1. aluminum nitride, (S(N)–Zr(Al)) defect complex, charge -1, spin 1/2, about C1 symmetry, nucleus: N with 3 Al at 1.81 to 1.86 Å and 1 Zr at 2.13 Å, 2.13 Å from the atom with the most spin: HSE06 (remark: the ground state is unsure) ¹⁴N Fermi contact hyperfine constant -0.35 MHz, ¹⁴N dipolar HFCC A_dip (A∥ = A_iso + 2A_dip) 2.10 MHz, quadrupolar coupling constant C_Q for nitrogen-14 -1.06 MHz, asymmetry parameter of the electric-field-gradient (EFG) tensor 0.13, local spin population from Voronoi analysis 0.054 electrons, l = 1 component of the spin population in the atom's PAW sphere 0.015 electrons
2. gaseous CrCpF, name: (cyclopentadienyl)fluorochromium: binary-encounter-Bethe (BEB) theory on Hartree-Fock orbitals with an ωB97M-V threshold (remark: not checked against measurements) electron-impact total ionization cross section (TICS) at 8 eV 0.0642 Å², electron-impact total ionization cross section (TICS) at 10 eV 0.408 Å², electron-impact total ionization cross section (TICS) at 12 eV 1.07 Å², electron-impact total ionization cross section (TICS) at 15 eV 2.05 Å², electron-impact total ionization cross section (TICS) at 20 eV 4.73 Å², electron-impact total ionization cross section (TICS) at 30 eV 9.06 Å²